| compound | space group | method | G_H [GPa] | isotropic Young's modulus in the Voigt–Reuss–Hill (VRH) scheme [GPa] | mixing energy relative to WN2 and WP2 in the P-6m2 structure [meV/atom] | ν (Hill average) | speed of sound (longitudinal, polycrystalline) [km/s] | isotropic aggregate V_S [km/s] |
|---|---|---|---|---|---|---|---|---|
| NPW | P3m1, no. 156 | r²SCAN | 155.3 | 388.5 | -77.79 | 0.251 | 6.733 | 3.885 |